{"compound": "Nb3As", "space_group": "#223", "method": "r2SCAN+rVV10", "energy of formation [eV/atom]": -0.5}
{"compound": "SnAg2BaSe4", "space_group": "#23", "method": "r²SCAN", "energy of formation [eV/atom]": -0.9}
{"compound": "Mn3FeNi6", "space_group": "C2/m", "method": "r²SCAN", "energy of formation [eV/atom]": -0.1}
{"compound": "OsO2", "space_group": "P42/mnm", "method": "r²SCAN", "energy of formation [eV/atom]": -1.1, "observed": "formation enthalpy = -1.0176 eV/atom (298 K)"}